First-principles data

- isolated neutral Zn–Ag atom pair, zero of energy at infinitely separated atoms, lowest electronic state obtained: scalar-relativistic PBE0 (remark: not checked against measurements) interaction energy at a separation of 1.3 Å 40.41 eV, interaction energy at a separation of 1.4 Å 25.54 eV, interaction energy at a separation of 1.5 Å 16.09 eV, interaction energy at a separation of 1.6 Å 10.03 eV, interaction energy at a separation of 1.8 Å 3.612 eV, interaction energy at a separation of 2 Å 0.969 eV
- isolated neutral Ba–Hg atom pair, zero of energy at infinitely separated atoms, lowest electronic state obtained: scalar-relativistic LDA (remark: not checked against measurements) interaction energy at a separation of 2.6 Å 0.867 eV, interaction energy at a separation of 2.8 Å 0.399 eV, interaction energy at a separation of 3 Å 0.055 eV, interaction energy at a separation of 3.25 Å -0.181 eV, interaction energy at a separation of 3.5 Å -0.264 eV
- an isolated pair of neutral Ni and Cd atoms, lowest electronic state found, relative to the separate atoms: scalar-relativistic MP2 (remark: not checked against measurements; less sure, as one determinant describes the pair poorly) interaction energy at a separation of 1.4 Å 25.08 eV, interaction energy at a separation of 1.5 Å 16.05 eV
- isolated neutral Si–Rb atom pair, zero of energy at infinitely separated atoms, lowest electronic state obtained: scalar-relativistic r2SCAN (remark: not checked against measurements) interaction energy at a separation of 0.2 Å 9747.5 eV, interaction energy at a separation of 0.25 Å 6036.5 eV, interaction energy at a separation of 0.3 Å 3927.1 eV, interaction energy at a separation of 0.35 Å 2687.4 eV, interaction energy at a separation of 0.4 Å 1925.8 eV, interaction energy at a separation of 0.45 Å 1429.0 eV
- an isolated pair of neutral Ca and Ti atoms, lowest electronic state found, relative to the separate atoms: scalar-relativistic LDA (remark: not checked against measurements) interaction energy at a separation of 0.5 Å 894.7 eV, interaction energy at a separation of 0.6 Å 528.3 eV, interaction energy at a separation of 0.7 Å 312.5 eV, interaction energy at a separation of 0.8 Å 183.5 eV, interaction energy at a separation of 0.9 Å 114.8 eV, interaction energy at a separation of 1 Å 75.69 eV
- isolated neutral B–Br atom pair, zero of energy at infinitely separated atoms, lowest electronic state obtained: scalar-relativistic MP2 (remark: not checked against measurements) interaction energy at a separation of 0.9 Å 57.36 eV, interaction energy at a separation of 1 Å 34.72 eV, interaction energy at a separation of 1.1 Å 19.73 eV, interaction energy at a separation of 1.2 Å 10.00 eV, interaction energy at a separation of 1.3 Å 3.825 eV, interaction energy at a separation of 1.4 Å -0.009 eV
- isolated neutral Mg–Tc atom pair, zero of energy at infinitely separated atoms, lowest electronic state obtained: scalar-relativistic Hartree-Fock (remark: not checked against measurements) interaction energy at a separation of 0.5 Å 1021.3 eV, interaction energy at a separation of 0.6 Å 567.9 eV, interaction energy at a separation of 0.7 Å 343.6 eV, interaction energy at a separation of 0.8 Å 221.7 eV, interaction energy at a separation of 0.9 Å 147.9 eV, interaction energy at a separation of 1 Å 99.40 eV
- isolated neutral Mo–In atom pair, zero of energy at infinitely separated atoms, lowest electronic state obtained: scalar-relativistic Hartree-Fock (remark: not checked against measurements) interaction energy at a separation of 1.4 Å 50.98 eV, interaction energy at a separation of 1.5 Å 35.47 eV, interaction energy at a separation of 1.6 Å 24.74 eV, interaction energy at a separation of 1.8 Å 12.05 eV, interaction energy at a separation of 2 Å 5.806 eV, interaction energy at a separation of 2.2 Å 2.729 eV
- isolated neutral Al–V atom pair, zero of energy at infinitely separated atoms, lowest electronic state obtained: scalar-relativistic Hartree-Fock (remark: not checked against measurements) interaction energy at a separation of 1.6 Å 7.628 eV, interaction energy at a separation of 1.8 Å 3.904 eV, interaction energy at a separation of 2 Å 1.924 eV, interaction energy at a separation of 2.2 Å 0.898 eV
- isolated neutral As–Tl atom pair, zero of energy at infinitely separated atoms, lowest electronic state obtained: scalar-relativistic Hartree-Fock (remark: not checked against measurements; lacks spin-orbit coupling, which matters here) interaction energy at a separation of 1.1 Å 142.8 eV, interaction energy at a separation of 1.2 Å 91.23 eV, interaction energy at a separation of 1.3 Å 59.18 eV, interaction energy at a separation of 1.4 Å 38.87 eV, interaction energy at a separation of 1.5 Å 25.77 eV, interaction energy at a separation of 1.6 Å 17.20 eV
- isolated neutral He–La atom pair, zero of energy at infinitely separated atoms, lowest electronic state obtained: scalar-relativistic CCSD(T) (remark: not checked against measurements) interaction energy at a separation of 2.4 Å 0.316 eV, interaction energy at a separation of 2.6 Å 0.246 eV, interaction energy at a separation of 2.8 Å 0.200 eV, interaction energy at a separation of 3 Å 0.161 eV, interaction energy at a separation of 3.25 Å 0.120 eV
- isolated neutral Rb–Sn atom pair, zero of energy at infinitely separated atoms, lowest electronic state obtained: scalar-relativistic r2SCAN (remark: not checked against measurements) interaction energy at a separation of 1.3 Å 71.32 eV, interaction energy at a separation of 1.4 Å 49.74 eV, interaction energy at a separation of 1.5 Å 34.82 eV, interaction energy at a separation of 1.6 Å 24.43 eV, interaction energy at a separation of 1.8 Å 12.11 eV, interaction energy at a separation of 2 Å 5.992 eV
- isolated neutral Hg–Pb atom pair, zero of energy at infinitely separated atoms, lowest electronic state obtained: scalar-relativistic PBE0 (remark: not checked against measurements) interaction energy at a separation of 0.45 Å 8443.5 eV, interaction energy at a separation of 0.5 Å 5904.0 eV, interaction energy at a separation of 0.6 Å 3145.2 eV, interaction energy at a separation of 0.7 Å 1799.5 eV, interaction energy at a separation of 0.8 Å 1069.5 eV, interaction energy at a separation of 0.9 Å 657.4 eV
- isolated neutral Li–Ni atom pair, zero of energy at infinitely separated atoms, lowest electronic state obtained: scalar-relativistic CCSD(T) (remark: not checked against measurements) interaction energy at a separation of 0.3 Å 712.8 eV, interaction energy at a separation of 0.35 Å 479.8 eV, interaction energy at a separation of 0.4 Å 336.1 eV, interaction energy at a separation of 0.45 Å 243.5 eV, interaction energy at a separation of 0.5 Å 180.8 eV, interaction energy at a separation of 0.6 Å 103.1 eV
- an isolated pair of neutral Pd and Os atoms, lowest electronic state found, relative to the separate atoms: scalar-relativistic ωB97M-V (remark: not checked against measurements; lacks spin-orbit coupling, which matters here) interaction energy at a separation of 1.8 Å 4.157 eV, interaction energy at a separation of 2 Å 0.141 eV, interaction energy at a separation of 2.2 Å -1.264 eV
- isolated neutral Nb–Ru atom pair, zero of energy at infinitely separated atoms, lowest electronic state obtained: scalar-relativistic Hartree-Fock (remark: not checked against measurements) interaction energy at a separation of 1.3 Å 39.05 eV, interaction energy at a separation of 1.4 Å 23.06 eV, interaction energy at a separation of 1.5 Å 13.38 eV, interaction energy at a separation of 1.6 Å 7.896 eV, interaction energy at a separation of 1.8 Å 3.002 eV, interaction energy at a separation of 2 Å 1.208 eV